[r²SCAN+rVV10] initially bare Ge(100), with buckled dimers (p(2×2)), after adsorbing 1.6 Br per nm², 1.28 nm² cell (remark: from a provisional projection): mean Br-Ge ICOHP for added Br bonded to 1 Ge = -5.58 eV, ICOBI-derived mean bond order of Br–Ge bonds formed by added Br having 1 Ge in the first coordination shell = 0.89
[DFT-r2SCAN] amorphous Ga-Zn-O with Ga:Zn = 2:1, O atom (bonded to 3 Ga; 2.68 Å from the defect) at an O vacancy holding one H (charge -1; as H on metal; the missing O was bonded to 3 Ga; nearest metals Ga at 1.4 Å, Ga at 1.6 Å, Ga at 2.2 Å, Ga at 3.4 Å and Zn at 3.4 Å) (remark: not checked against measurements; a learned potential made the glass; metals trap two of the electrons, and in HSE06 such forms are almost never as stable as charge +1; without the cell's charged background, about 0.2 eV higher per unit of positive charge; with the core hole its sign may differ): O 1s BE shift (initial state only) vs. mean O BE of the defect-free film = -0.20 eV, O 1s BE shift (initial state only, same atom, defective minus pristine) = -0.18 eV
[LAK on r²SCAN geometries] amorphous In-Ga-Zn oxide (In:Ga:Zn = 1:1:2), O atom (bonded to 1 In and 3 Zn; 3.50 Å from the defect) at an O vacancy holding one H (charge +1; as H on metal; the missing O was bonded to 1 In, 1 Ga and 2 Zn; nearest metals Zn at 1.6 Å, In at 2.0 Å, Ga at 2.5 Å, Zn at 3.1 Å and Zn at 3.3 Å) (remark: such values missed their lab check; a learned potential made the glass; includes a lasting rearrangement of the glass): C_Q (e²qQ/h) of ¹⁷O = -1.36 MHz
[PBE0-D3(BJ)/SMD//B3LYP-D4 with 12 explicit outer waters] the aqueous equilibrium [GaCl2(H2O)4]⁺ + Cl⁻ ⇌ [GaCl3(H2O)] + 3 H2O (remark: the same calculation in ωB97M-V/SMD missed its lab check; the method's mean absolute error on like measurements is 2.2 log units): log10 of the stability constant at 25 °C = 2.3
[r²SCAN+rVV10] wz-AlN with Sc on 41.7% of all cation sites, ordered into alternate cation layers along c, stress-free, Al28Sc20N48 cell: a = 3.286 angstrom, cell length c = 5.107 angstrom
[r²SCAN on HSE06 geometries] α-alumina, pair made of F replacing O and a H interstitial, charge -1, spin 1/2, about C1 symmetry, nucleus: Al with 1 F at 1.82 Å and 5 O at 1.91 to 2.06 Å, 2.66 Å from the atom with the most spin (remark: this charge is never the stable one): ²⁷Al quadrupolar coupling constant = 3.62 MHz, N↑ − N↓ in the atom's Voronoi cell = 0.153 electrons
[ωB97M-V//ωB97X-D3(BJ)] gaseous CoMe⁺, cation of: methylcobalt: ground-state spin multiplicity (2S + 1) = 4
[rev-vdW-DF2 on r²SCAN+rVV10 geometries] amorphous organosilicate dielectric (SiCOH) averaging 0.33 methyl groups per silicon atom (simulated as Si30C10O55H30), one NO molecule, at one cell's bottleneck, centred 1.45 Å from the nearest atom of the undisturbed glass, closest contact N to H 2.37 Å (remark: not checked against measurements; the glass is a bond-switching model; the search can miss sites where the gas takes an electron or reacts; a lower site may be missing): overall diffusion barrier along the optimal minimum-energy path (MEP) through the glass, referenced to the lowest-energy site = 0.80 eV